At the r2SCAN level, Li2ScAlO4 [I-42m] shows a formation energy of -3.0 eV atom⁻¹.